| crystal | functional | remark | stacking fault energy [J/m²] |
|---|---|---|---|
| the superlattice extrinsic stacking fault on (1 1 1) with displacement vector 1/3[-1 -1 2] on each of two planes in L12 Al3Sc | r²SCAN | not checked against measurements | 0.139 |